Simulation summary

We ran HSE06 on tetragonal Cd3O8Sb2 in #88 and found that its calculated least direct gap is 2.27 eV. We ran PBEsol on trigonal Li2N8NaY2Zr4 in #156 and found that its bulk modulus is 142 GPa.